the aqueous cleavage of the Si-Si bond of SiF3-SiH2SiH3 (a cluster model of silicon) by F⁻, 3 further explicit waters, etchant at 1 mol/L, associative path by ωB97M-V/C-PCM//B3LYP-D4 (remark: this method missed its lab check) → Gibbs free energy change from the separated reactants to the product complex at 25 °C -134.8 kJ mol⁻¹
aqueous, acetic acid-promoted hydrolysis of the Si–N linkage of the silicon nitride cluster Si(NH<sub>2</sub>)<sub>3</sub>–N(SiH<sub>3</sub>)<sub>2</sub>, 3 additional explicit H₂O, etchant at 1 mol L⁻¹, associative reaction path by ωB97M-V/C-PCM//B3LYP-D4 (remark: this method missed its lab check) → Gibbs free energy change from the separated reactants to the product complex at 25 °C -67.2 kJ mol⁻¹